crystal  space group  theory  calculated energy band gap [eV]
tetragonal Al2Ag9Ca  I4_1/amd, #141  r²SCAN  0.00
spinel In2ZnO4  -  HSE  2.95